Simulation summary

Al4P2AsSb in #6 was studied in r²SCAN, where its me* equals 0.31 m₀. a ZrS(10-10) slab in #194 (5.8-Å-thick slab) was studied in LDA (remark: doubtful: it includes the strain energy of another functional's geometry), where its surface energy σ equals 1.37 J/m². a LaCu2In(110) slab in #225 (4.8-Å-thick slab) was studied in r²SCAN, where its workfunction equals 2.67 eV. Within GGA-PBEsol, Fe2CoAl in #123 is found to have a lattice constant a of 2.709 Å, a c-axis length of 6.175 Å, a D_calc of 7.242 g cm⁻³, a ⟨dNN⟩ of 2.436 Å and a smallest interatomic separation of 2.411 Å. Within GGA-PBEsol, ZrGeSi4N8 in #216 is found to have an εs of 15.1. Within PBE+D3(BJ), a freestanding sheet of PdTa2N3Br3 in #8 (1-layer) (remark: doubtful) is found to have an electron affinity of 5.20 eV. a PtCo2Si6(001) slab in #71 (11.4-Å-thick slab) was studied in GGA-PBE, where its density of states within about 0.2 eV of the Fermi energy equals 0.475 states/eV per atom. Li substituting for Zn (site 3 of 3) in Mg2Zn3O5 in Cm (1 in 9) was studied in r²SCAN (remark: doubtful), where its net magnetic moment of the simulation cell (spin only) equals 0.256 μ_B and its maximum atom-resolved spin moment equals 0.032 μ_B. InN was studied in MACE-MPA-0+D3(BJ) (machine-learned potential), where its highest zone-center phonon frequency of the computed cell equals 564.8 1/cm. Within GGA-PBE, a Ta3CN2(010) slab in #40 (4.5-Å-thick slab) is found to have a ⟨dNN⟩ of 2.010 Å, a film thickness (nucleus to nucleus) of 3.538 Å and a smallest interatomic separation of 1.995 Å. Within GGA-PBE, an alpha-quartz SiO2(0001) slab (9.2-Å-thick slab) is found to have a ⟨dNN⟩ of 1.608 Å, a film thickness (nucleus to nucleus) of 8.462 Å and a smallest interatomic separation of 1.533 Å. Within LDA, a substitutional molybdenum impurity at the tungsten site (site 3 of 3) in NbW3Se8 in #25 (1 out of 6) (remark: doubtful) is found to have a density of states within about 0.4 eV of the Fermi energy of 0.264 states/eV per atom. a Cd3ZnO4(010) slab in #12 (8.2-Å-thick slab) was studied in r²SCAN0+D4 (remark: doubtful: the step to a band edge, which was taken from another method's bands, may not hold here), where its electron affinity equals 4.18 eV. an antifluorite K2O(110) slab (11.2-Å-thick slab) was studied in PBE+D3(BJ), where its ionization potential (IP) equals 2.52 eV. a BiPd(11-20) slab in #194 (8.5-Å-thick slab) was studied in rVV10 (remark: doubtful), where its density of states within about 0.2 eV of the Fermi energy equals 0.577 states/eV per atom. Within GGA-PBE, a neutral Ni vacancy (9-fold site) in Ni2Al5 in P63/mmc (28-atom cell, Al-rich) is found to have a ΔEf of 0.30 eV.